First-principles data

one Na adatom on free-standing monolayer 1H-MoS2 with two S vacancies, one per face at the closest possible separation, under 6% biaxial tensile strain by RPBE on r²SCAN+rVV10 geometries (remark: not checked against measurements; the highest hop lies on one face, not in the crossing) → Eb for penetration through the sheet, from the landing site 1.62 eV
4H-SiC(0001), with one OH on each top Si atom, ordered monolayer of the aminosilane C15H36N2Si (O-H* + R-SiMe2(NMe2) → O-SiMe2R* + HNMe2, R = 11-aminoundecyl), 3.05 molecules per nm², 1 per cell by BEEF-vdW on rev-vdW-DF2 geometries (remark: not checked against measurements; on the hexagonally stacked one of this polytype's two terraces) → ΔE_rxn per molecule (vs uncoated surface + gas, negative if favourable) -0.63 eV
clean Si(001)-2×1 with −3.0% in-plane biaxial strain, neutral N atom on Si's site, 2.22 nm² cell by RPBE//r²SCAN+rVV10 (remark: r2SCAN+rVV10 missed its lab check; includes a rearrangement of the surface; the dopant has lost some of that site's bonds) → segregation energy from layer 9 to layer 2, negative if favorable -0.88 eV
a-In–Ga–Zn–O with cation ratio In:Ga:Zn = 3:2:1, O atom (bonded to 1 In and 2 Ga; 3.01 Å from the defect) at an O vacancy (charge 0; the missing O was bonded to 1 In, 2 Ga and 1 Zn; nearest metals In at 1.6 Å, Ga at 1.6 Å, Ga at 2.7 Å, Zn at 3.1 Å and Ga at 3.2 Å) by HSE06 on r²SCAN geometries (remark: such values missed their lab check; a learned potential made the glass; the structure isn't a minimum in HSE06) → ¹⁷O quadrupole coupling C_Q (eQV_zz/h) -3.67 MHz
cleavage of CO2* into CO* and O* on Ir(111) with 3.9 CO per nm² preadsorbed, 1.03 nm² cell by optB88-vdW//rev-vdW-DF2 (remark: the same calculation in rev-vdW-DF2 missed its lab check on clean surfaces' barriers) → forward barrier Ea,fwd, referenced to the adsorbed reactant 0.84 eV, activation energy of the reverse reaction from the separately adsorbed products 1.29 eV, apparent activation barrier, referenced to the gas-phase reactant 0.58 eV, ΔETS relative to the clean surface (gas-phase reference for both) 0.25 eV
a-In–Ga–Zn–O with cation ratio In:Ga:Zn = 10:1:1, O atom (bonded to 3 In and 1 Ga; 3.99 Å from the defect) at an O vacancy with one H 3.3 Å away (charge -1; as H on metal; the missing O was bonded to 2 Ga and 1 Zn; the metals nearest to the vacant site are Ga at 1.6 Å, In at 2.0 Å, Ga at 2.2 Å, Zn at 3.3 Å and In at 3.7 Å) by DFT (r2SCAN) (remark: such values missed their lab check; a learned potential made the glass; it may ionize in a larger cell; metals trap two of the electrons, and in HSE06 such forms are almost never as stable as charge +1; includes a lasting rearrangement of the glass; the sign means little, as η is near 1) → ¹⁷O quadrupole coupling C_Q (eQV_zz/h) -2.23 MHz, quadrupolar asymmetry parameter ηQ 0.95
monoclinic hafnium(IV) oxide, H_i-Sr_Hf complex, charge 0, spin 1/2, about C1 symmetry, nucleus: Sr with 7 O at 2.30 to 2.49 Å and 1 H at 2.75 Å, part of the defect, 2.36 Å from the atom with the most spin by DD-PBE0 on HSE06 geometries (remark: this charge is never the stable one; the isotropic part lacks core polarization) → strontium-87 Fermi-contact hyperfine coupling -18.0 MHz, axial part (A∥ − A_iso)/2 of the ⁸⁷Sr hyperfine interaction -5.65 MHz
rock-salt magnesium monoxide, interstitial iron diffusion, path: the lowest for long-range travel, charge 0 by DFT (PBEsol) (remark: not checked against measurements) → diffusion energy barrier 0.10 eV
one HCl molecule on free-standing monolayer h-BN with a 13-atom hole (the three rings about one B) whose 9 rim atoms each carry one H by RPBE-D3(0) on r²SCAN+rVV10 geometries (remark: r2SCAN+rVV10 missed its lab check on the few such cases measured; partly strain, at r2SCAN+rVV10's lattice constant; only a gas that has settled in a well meets a barrier) → permeation transition-state energy relative to the gas phase -0.24 eV
Al2O3/In0.5Ga0.5As(001) with the substrate ending in a cation plane, Al atom (bonded to 4 O at 1.71 to 1.81 Å; 1.9 Å from the defect's centre; 1.9 Å into the amorphous Al2O3 from the interface) at an O vacancy (charge +2; at the interface) in a stack by HSE06 ΔSCF (remark: atoms' shifts narrowly missed their lab check; one small model of the interface; the alloy is an ordered stand-in; the frozen core made Al's shifts 12% off in test molecules) → EB − ⟨EB⟩ for Al 2p (average taken inside the amorphous Al2O3 without the defect) 0.30 eV
CH3CH2OH(ads) → CH3CHOH(ads) + H(ads) on Ru(0001) at a F precoverage of 11.8 nm⁻², 1.02 nm² cell by RPBE//rev-vdW-DF2 (remark: any barrier to entering the layer is left out) → apparent activation barrier, referenced to the gas-phase reactant 1.74 eV
gas-phase protolysis NbH3Cp2 + CH3OH → NbH2(CH3O)Cp2 + H2 by transition-state theory with Eckart tunneling on ωB97M-V//ωB97X-D3(BJ) (remark: this method missed its lab check on rates) → log10 rate constant (cm3 molecule-1 s-1, 100 °C, high-P limit) -35.7, log10 rate constant (cm3 molecule-1 s-1, 200 °C, high-P limit) -31.2, log10 rate constant (cm3 molecule-1 s-1, 300 °C, high-P limit) -28.2, log10 rate constant (cm3 molecule-1 s-1, 400 °C, high-P limit) -26.0
amorphous In-Ga-Zn oxide (In:Ga:Zn = 2:1:3), O atom (bonded to 1 In, 1 Ga and 2 Zn; 3.12 Å from the defect) at interstitial H (charge -1; as a hydroxyl; nearest metals Zn at 2.4 Å, Ga at 2.4 Å, In at 2.6 Å, In at 2.8 Å and Zn at 3.0 Å) by DFT (r2SCAN) (remark: not checked against measurements; a learned potential made the glass; metals trap two of the electrons, and in HSE06 such forms are almost never as stable as charge +1; without the cell's charged background, about 0.2 eV higher per unit of positive charge; with the core hole its sign may differ) → initial-state O 1s core-level binding energy shift relative to the O average in the defect-free film -0.13 eV, initial-state ΔBE(O 1s) vs. the same atom without the defect -0.03 eV
a shorted capacitor of wurtzite ZnO (0001) between Hf(0001) electrodes, 8 cation planes thick, hcp Hf strained to fit the film, single domain by LDA on r²SCAN+rVV10 geometries (remark: not checked against measurements; an interface reacted; sensitive to the k-mesh; a band edge is near the Fermi level in r2SCAN+rVV10, so carriers may spill into the film) → out-of-plane internal field E_int in the film (positive if parallel to the polarization) 1.3 MV/cm
zircon-type hafnium(IV) silicate, V_Si-Ti_Hf complex, charge -3, spin 1/2, about Cs symmetry, nucleus: Hf with 8 O at 1.97 to 2.40 Å, 2.12 Å from the atom with the most spin by DD-PBE0 on HSE06 geometries (remark: the isotropic part lacks core polarization) → ¹⁷⁷Hf isotropic hyperfine parameter a_iso 0.08 MHz, ¹⁷⁷Hf anisotropic hyperfine parameter b (A∥ = a + 2b) 1.43 MHz
interstitial H2 molecule in amorphous In-Ga-Zn oxide (In:Ga:Zn = 2:2:1), mean over sites beside voids by HISS + transition-state theory with r²SCAN prefactors (remark: a learned potential made the glass; not checked against measurements) → log10 of the lowest-barrier hop rate per second for H2 migration, charge 0, at 100 °C 3.9, log10 of the lowest-barrier hop rate per second for H2 migration, charge 0, at 250 °C 6.4, log10 of the lowest-barrier hop rate per second for H2 migration, charge 0, at 400 °C 7.8
pristine W(110), one impact of a neutral 75 eV Ar atom, incident along the normal, aimed at a point 0.1 Å from the middle of the widest gap between the top atoms, on a line that passes 1.57 Å from W at the top and 1.73 Å from W at the top, slab at 0 K, depths below the host's highest atom, negative above it by r²SCAN molecular dynamics (remark: one trajectory, not a mean) → kinetic energy carried by the projectile 0.7 fs into the trajectory 75.02 eV, kinetic energy carried by the projectile 4.1 fs into the trajectory 74.92 eV, kinetic energy carried by the projectile 7.5 fs into the trajectory 74.48 eV, kinetic energy carried by the projectile 11 fs into the trajectory 73.06 eV, kinetic energy carried by the projectile 14.4 fs into the trajectory 69.20 eV, kinetic energy carried by the projectile 18.1 fs into the trajectory 57.59 eV
NiSi (nickel monosilicide) (Pnma), Cr_Ni defect by optB86b-vdW on r²SCAN geometries → local magnetic moment on Cr 0.66 μB
vacancy-compensated Sc-doped ZrO2 in the antipolar Pbca structure, 12.5% Sc on cation sites, 3.12% V_O on O sites, clamped to the polar phase's (001) plane at 0% biaxial strain, in its own lowest orientation, one quasi-random Zr28Sc4O62 cell by r²SCAN+rVV10 (remark: not checked against measurements) → total energy relative to the ferroelectric orthorhombic (Pca2_1) film -3.0 meV per formula unit
one Pt atom on free-standing pristine monolayer 1H-WSe2, at 6% biaxial tension by r²SCAN+rVV10 (remark: this method missed its lab check) → E_bind at the most favourable binding site, free-atom reference, positive when bound 4.21 eV, energy at the top of the pass-through barrier, relative to the atom far from the sheet -2.92 eV, energy relative to bulk Pt at its deepest site 1.90 eV, ΔETS for passing through the sheet (ref. bulk Pt) 3.19 eV
a-In–Ga–Zn–O with cation ratio In:Ga:Zn = 1:4:1, Ga atom (bonded to 4 O; 3.96 Å from the defect) at interstitial H (charge -1; as a hydroxyl; nearest metals Ga at 2.5 Å, Ga at 2.6 Å, In at 2.8 Å, Ga at 2.8 Å and Ga at 3.6 Å) by DFT (r2SCAN) (remark: such values missed their lab check; a learned potential made the glass; metals trap two of the electrons, and in HSE06 such forms are almost never as stable as charge +1) → ⁷¹Ga quadrupole coupling constant (C_Q) -16.4 MHz, quadrupolar asymmetry parameter ηQ 0.68
tellurium-I, Cr_i defect by DD-RSH-CAM (remark: an unsure finite-size correction; a lower state may be missing; a charge may not be stable; this method missed its lab check on levels) → no-phonon line energy for electron trapping by the defect in charge state +2 0.26 eV
amorphous Y2Si2O7 network, reaction Si-O + NH3 → Si-NH2 + H-O of one molecule with one Si-O bond, at one 1.64 Å bond picked as typical, with the attacked Si bonded to 4 O, and the leaving O to 1 Si and 2 Y at angles of 121° and 128° to the bond by r²SCAN on r²SCAN+rVV10 geometries (remark: the same calculation in r2SCAN+rVV10 missed its lab check on reaction energies; a learned potential made the glass; other bonds change too; the search is unsure in glasses with a metal) → overall reaction energy from the free gas molecule and guest-free glass to the product (negative if downhill) 1.49 eV
pristine p(2×2)-reconstructed Ge(100) with buckled dimers, C atom (in C4H10Ga; bonded to 2 H, C and Ga; one of 2 alike) of reacted GaEt3 (split into C4H10Ga (on Ge) and C2H5 (on Ge)), coverage 0.78 per nm² by r²SCAN on r²SCAN+rVV10 geometries (remark: other products may be lower) → Q_Bader of C (ground state) -0.32 e, QTAIM charge of C in the presence of the core hole, including the hole's charge -1.17 e, adsorbate Bader electron gain in the core-hole state (overstates charge transfer) 0.30, range of initial-state C 1s core-level shifts among like atoms (max − min) 0.08 eV